r2SCAN with semicore states gives an O atom (bonded to 3 In and 1 Zn at 1.98 to 2.41 Å) in amorphous InGaZnO4 (cooled at 270 K/ps) (defect-free, quenched sample 6) (remark: such values missed their lab check; a learned potential made the glass) a ¹⁷O C_Q of -2.40 MHz.